{"formula": "CsLi11TaSb3S16", "sg": "P21", "xc": "r2SCAN+rVV10", "bulk modulus [GPa]": 27}
{"formula": "Ti8C7N", "sg": "Fm-3m, cubic", "xc": "DFT-r2SCAN", "bulk modulus [GPa]": 269}
{"formula": "CuCd3", "sg": "P6_3/mmc, hexagonal", "xc": "r2SCAN+rVV10", "bulk modulus [GPa]": 85}
{"formula": "HoRh2P2", "sg": "I4/mmm, tetragonal", "xc": "DFT-r2SCAN", "bulk modulus [GPa]": 175}